r²SCAN predicts that Ni<sub>2</sub>Ge (Pmmn) has a unit cell dimension a of 2.842 Å, a lattice constant b of 3.816 Å, a c lattice constant of 6.500 Å, a D<sub>calc</sub> of 8.954 g/cm^3 and an average distance from each atom to its closest neighbor of 2.323 Å.
r²SCAN predicts that MgHg<sub>5</sub>Se<sub>4</sub>Te<sub>2</sub> (P3m1) (-1% biaxial strain in the (0001) plane) has a unit cell dimension a of 4.398 Å, a c lattice constant of 21.98 Å, a D<sub>calc</sub> of 7.209 g/cm^3, an average distance from each atom to its closest neighbor of 2.685 Å, a smallest first-neighbour distance of tellurium of 2.786 Å and a d<sub>max</sub> from Te to its first coordination shell of 2.839 Å.